amorphous InGaZnO4 (cooled at 270 K/ps), O atom (of a hydroxyl; neighbours Zn at 1.98 Å (which has 4 O), Zn at 1.99 Å (5 O), In at 2.13 Å (5 O); H at 1.030 Å; 1.03 Å from the defect) at interstitial H (charge +1; as a hydroxyl; nearest metals Zn at 2.4 Å, Zn at 2.5 Å, Zn at 2.6 Å, Ga at 2.6 Å and In at 2.6 Å), 1 eV broadening, energy scale calibrated to ZnO's measured peak
functional: r²SCAN with a full core hole
remark: such values missed their lab check; a learned potential made the glass
leading-edge position of the O K-edge XAS at σ<sub>abs</sub> = 0.25 Mb: 533.37 eV
center of gravity of the O K-edge absorption from 528 to 548 eV: 539.99 eV
location of the 1st of 2 maxima in the O K-edge absorption cross-section: 540.8 eV
photon energy of O K-edge absorption peak 2 of 2: 546.5 eV

2×1-reconstructed clean Si(001) surface at −1.5% biaxial in-plane strain, neutral In atom on Si's site, 2.29 nm² slab cell
functional: RPBE//r²SCAN+rVV10
remark: r2SCAN+rVV10 missed its lab check; may include the trapping of the dopant's carrier
segregation energy from the ninth to the top atomic layer, negative if favourable: -1.38 eV
ΔE<sub>seg</sub> (L9 → L2), <0 favourable: -0.84 eV
E(layer 3, between dimer rows) − E(layer 9): -0.57 eV
E<sub>seg</sub>(9→3), site below a dimer row, negative = favourable: -0.78 eV
fourth-layer segregation energy between the dimer rows, referenced to the ninth layer, negative if favourable: -0.37 eV
E<sub>seg</sub>, 9th → 6th layer (negative if favorable): -0.06 eV

polar orthorhombic (Pca21) Hf<sub>0.5</sub>Zr<sub>0.5</sub>O<sub>2</sub> with Ce on 3.12% of the cation sites, σ = 0, Zr<sub>16</sub>Hf<sub>15</sub>CeO<sub>64</sub> SQS (one configuration), monodomain, direction 1 = longest axis, direction 3 = +P defined from the fluorite structure
functional: DFT-PBEsol
remark: not checked against measurements
piezoelectric tensor element e33: -1.50 C/m2
piezoelectric tensor element e31: -1.53 C/m2
piezoelectric tensor element e32: -1.60 C/m2
piezoelectric tensor element e15: -0.22 C/m2
piezoelectric tensor element e24: 0.73 C/m2

Hf<sub>0.5</sub>Zr<sub>0.5</sub>O<sub>2</sub> (polar orthorhombic Pca2₁) doped with Lu on 18.8% of the cation sublattice and charge-balanced by vacancies on 4.69% of O sites, zero stress, one Hf<sub>13</sub>Zr<sub>13</sub>Lu<sub>6</sub>O<sub>61</sub> special quasirandom structure (SQS)
functional: DFT-r2SCAN
remark: not checked against measurements; the polar phase is strongly distorted
mean electronic dielectric constant: 4.66

w-AlN, interstitial nitrogen, charge state +1, S = 1, approximately Cs symmetry
functional: PBEsol on HSE06 geometries
remark: such values missed their lab check; not corrected for spin contamination; values under 150 MHz may be the supercell's
axial ZFS D<sub>SS</sub> from the spin-spin interaction alone: 16235 MHz
unsigned ZFS E value (electron spin dipolar term only): 8 MHz

amorphous Si<sub>3</sub>N<sub>4</sub> surface with 4.3 NH<sub>2</sub> nm⁻² and 4.3 NH nm⁻², reaction N-H* + SiMe2(C2H4CF3)(NMe2) → N-SiMe2(C2H4CF3)* + HNMe2 (SiMe2(C2H4CF3)(NMe2) = (dimethylamino)dimethyl(3,3,3-trifluoropropyl)silane), lateral cell area: 1.16 nm²
functional: ωB97M-V//r²SCAN+rVV10
remark: not checked against measurements; its edge-sharing tetrahedra may be unusually reactive; one patch of a glass that a learned potential made; the slab has a lower form
energy change of reaction from isolated reactants to adsorbed products: -1.10 eV
reaction energy from the separated reactants to the separated products: -0.64 eV
desorption energy of the gaseous by-product: 0.46 eV

hydroxylated monoclinic ZrO2(-111), with 4.5 bridging OH per nm², inhibitor layer of trimethoxy(propyl)silane (bound by Si(nPr)(OMe)3 + H* → SiC5H13O2* + CH4O), 1.33 nm² cell
functional: optB88-vdW//r²SCAN+rVV10
remark: r2SCAN+rVV10 missed its lab check on layers' densities and losses; sensitive to the site
areal density at saturation (limit: no sites left, or further molecules bound more than 1.0 eV less strongly than the first): 2.3 molecules per nm²

non-crystalline HfO<sub>2</sub> with 6.7 surface OH groups per square nanometer, reaction Hf(NMe2)4 → HfC8H24N4(H)* (in which the surface's O-H bond parts, with what it took from the surface in brackets; Hf(NMe2)4 = tetrakis(dimethylamido)hafnium) at a full inhibitor layer of benzenethiol (bound by PhSH + OH* → C6H5S* + H2O; 4.2 per nm²), lateral cell area: 1.19 nm²
functional: ωB97M-V//r²SCAN+rVV10
remark: not checked against measurements; a product has no bond to the surface, and might desorb; one patch of a glass that a learned potential made; other bonds change too
energy change of reaction from isolated reactants to adsorbed products: -0.26 eV

CuAu-I ordered As<sub>2</sub>GaIn, cobalt at the gallium position, atomically ordered alloy, global-minimum geometry for each charge state q
functional: DFT-r2SCAN
remark: not checked against measurements
Ω<sub>rel</sub> for q = -1 with E<sub>F</sub> at the valence-band maximum: -5.6 Å^3
defect relaxation volume in charge state -1 at E<sub>F</sub> = E<sub>CBM</sub>: -20.9 Å^3
change in formation energy per unit tensile biaxial strain in the (001) plane for charge state -1 with the Fermi level at the valence band maximum: 49 meV/%
dE_f/dε under uniaxial stress ∥ [100] (tetragonal setting, tensile ε > 0, charge state -1, E<sub>F</sub> = E<sub>VBM</sub>): 24 meV/%

Pd<sub>5</sub>TlAs (palladium thallium arsenide) [#123], r2SCAN-optimized geometry
functional: r²SCAN with spin–orbit coupling + Boltzmann transport with a constant relaxation time
remark: the same calculation in r2SCAN missed its lab check on Hall coefficients for a constant mean free path; a component's sign depends on the scattering that is assumed
295 K ordinary Hall coeff. (low field, B along a, − for electrons, + for holes): 3.56 ×10⁻¹⁰ m³/C
low-field ordinary Hall coefficient R<sub>H</sub> at 295 K for B ∥ c: 5.16 ×10⁻¹⁰ m³/C
orientationally averaged weak-field ordinary Hall coefficient at 295 K: 4.10 ×10⁻¹⁰ m³/C

α-Al<sub>2</sub>O<sub>3</sub> [#167], complex of a hydrogen interstitial defect and chlorine at the oxygen position, charge +1, spin 1/2, about C1 symmetry, nucleus: Al with 5 O at 1.78 to 2.04 Å, 1 H at 1.83 Å and 1 Cl at 2.26 Å, 1.83 Å from the atom with the most spin
functional: DFT-HSE06
remark: this charge is never the stable one; the isotropic part lacks core polarization
aluminum-27 A-tensor principal value closest to zero: -14.2 MHz
²⁷Al principal hyperfine constant A<sub>ii</sub> (middle in magnitude): -31.0 MHz
largest-magnitude principal component of A(²⁷Al): -31.1 MHz

SiGe (F-43m) with In on 3.12% of the Si sites (7.3×10²⁰ cm⁻³), ordered alloy, periodic array of neutral dopants, at the undoped r2SCAN lattice, no spin-orbit coupling
functional: DFT-r2SCAN
remark: not checked against measurements
dopant-induced energy shift of the lowest-lying state split from the valence-band edge: -0.782 eV
VBM spectral weight (lowest split component): 10 %
energy of the second-lowest VBM-derived level in the doped crystal relative to the undoped VBM: 0.164 eV
share of the valence-band-edge spectral weight in the second-lowest split level: 89 %

non-crystalline SiO<sub>2</sub> carrying 4.1 OH per nm² of surface, Zr atom (in C7H11NZr; bonded to N and 5 C, and to 2 O of the surface) of the adsorbed product of the step O-H* + O-Zr(C5H5)(NMe2)2* → (O)2Zr(C5H5)(NMe2)* + HNMe2 (earlier: ZrCp(NMe2)3 binds at O-H and loses NMe2 as HNMe2), 0.69 nm⁻² coverage
functional: HSE06 ΔSCF on r²SCAN+rVV10 geometries
remark: its lab check passed, but had no case like this; one small patch, and a learned potential made the glass; the surface is metastable, as it has a lower form; its calibration, in a metal, may not carry over; the product may have lower forms; less sure for a transition metal in a compound
Zr 3d5/2 XPS peak position on a binding-energy scale zeroed at the adsorbate-free surface's vacuum level and calibrated with one measured line: 187.51 eV

PtSn<sub>4</sub> intermetallic [#68], geometry optimized at the r²SCAN level, axis convention c < a < b
functional: DFT-PBEsol
Sharvin conductance per unit area through the (111) plane: 0.341 ×10¹⁵ S/m²

monoclinic HfO2(001) between TaC(001) electrodes, O atom (bonded to 3 Hf at 2.04 to 2.14 Å; 4.7 Å into the monoclinic HfO2(001) from the electrode's outer plane) in a stack
functional: r²SCAN ΔSCF
remark: atoms' shifts narrowly missed their lab check; one small model of the interface; the oxide's binding energies are probably too high
binding energy of the oxygen 1s core level from the Fermi energy, calibrated using one experimental line: 531.54 eV

4H-SiC slab with SiO<sub>2</sub>-covered polar surfaces, Si atom (bonded to 4 O at 1.61 to 1.65 Å; 1.5 Å into the amorphous SiO2 from the interface at the C face (000-1) of 4H-SiC) in a stack
functional: DFT-HSE06
remark: one small model of the interface
q_Si (IAO, ground state): 1.79 e

H interstitial in amorphous In-Ga-Zn-O (In:Ga:Zn = 3:1:1), q = -1, hydroxyl site: O coordinated by Zn (2.12 Å), Zn (2.16 Å), In (2.17 Å), next O 2.71 Å away from H
functional: DFT-r2SCAN
remark: a learned potential made the glass; this method's wavenumbers just missed their lab check
ν_O-H (harmonic): 3572 cm^-1
O-H bond length: 0.973 Å
Bader atomic charge of H: 0.54 e

hexagonal BN, manganese at the boron position
functional: r²SCAN+rVV10
r<sub>min</sub>(Mn–N), charge state q = -2: 1.95 Å
displacement of Mn from the lattice site in charge state -2: 1.17 Å

gas-phase reaction GeH3(NiPr2) → GeH2 + HNiPr2
functional: ωB97M-V//PBE0-D3(BJ)
remark: not checked against measurements
reaction enthalpy at 298 K: 129.4 kJ mol⁻¹
ΔG<sub>rxn</sub> at 298 K and 1 bar: 81 kJ mol⁻¹
ΔG<sub>rxn</sub> at 500 K and 1 bar: 47 kJ mol⁻¹
ΔG<sub>rxn</sub> at 700 K and 1 bar: 14 kJ mol⁻¹

Ge [#227], under hydrostatic tension
functional: DFT-PBEsol
stress under hydrostatic tension at 12% mean linear strain: 10.2 GPa
stress under hydrostatic tension at 14% mean linear strain: 10.4 GPa
stress under hydrostatic tension at 16% mean linear strain: 10.4 GPa
stress under hydrostatic tension at 18% mean linear strain: 10.3 GPa
stress under hydrostatic tension at 20% mean linear strain: 10.1 GPa

TiN(001)/m-HfO<sub>2</sub>(010)/TiN(001) (+3.7 O/nm²), O atom (bonded to 4 Hf at 2.05 to 2.22 Å; 2.6 Å from the defect's centre; 4.5 Å into the monoclinic HfO2(010) from the electrode's outer plane) at interstitial O (2.0 Å into the monoclinic HfO2(010) from the electrode's outer plane) in a stack
functional: LAK ΔSCF on r²SCAN geometries
remark: atoms' shifts narrowly missed their lab check; one small model of the interface; includes a wider rearrangement of the stack
O 1s core-level shift (CLS) referenced to the same atom in the defect-free cell: 0.32 eV

bare W(110), reaction Hf(NMe2)4 → C8H23HfN4* + H* (by C-H scission; Hf(NMe2)4 = tetrakis(dimethylamido)hafnium) at a full inhibitor layer of 1,2,4-triazole (bound by triazole → C2H3N3*; 2.7 per nm²), 1.48 nm² cell, gas at 10 Pa
functional: transition-state theory on optB88-vdW//r²SCAN+rVV10
remark: not checked against measurements; assumes that the H is carried off; with estimated vibrations
lg(r<sub>net</sub> / s⁻¹) per site, competing pathways excluded, T = 150 °C: 4.1
lg(r<sub>net</sub> / s⁻¹) per site, competing pathways excluded, T = 250 °C: 4.1
lg(r<sub>net</sub> / s⁻¹) per site, competing pathways excluded, T = 350 °C: 3.7

Au_Ti in a-TiSi, average over sites
functional: PBEsol on r²SCAN geometries
remark: not checked against measurements; a learned potential made the glass; some hops differ from the host atom's; only 1 site gave a value; sites were chosen for an easy hop of the host's atom
E<sub>b</sub>(solute–V_Ti), neighbouring pair, positive for attraction: 0.56 eV
Q − Q<sub>self</sub> for the vacancy hop, with Ti as the self-diffusing atom (barrier difference less binding): -0.56 eV

Si(110)/SiO<sub>2</sub> system, Si dangling bond (backed by three Si, a centre of the Pb family) near the interface, 0.9 Å into the Si from interface 1, total charge 0, reaction: Si• + HF → Si-F + H
functional: LC-ωPBE
remark: one path at one site in one model; the released atom ends up bonded, not free; not checked against measurements
IS energy referenced to the separated reactants, neutral dangling bond and gas-phase HF: 0.16 eV
apparent activation energy relative to the separated neutral dangling bond and gas-phase HF: 1.37 eV
FS energy referenced to the separated reactants, neutral dangling bond and gas-phase HF: 0.08 eV
reaction energy at infinite separation of reactants and products: 0.18 eV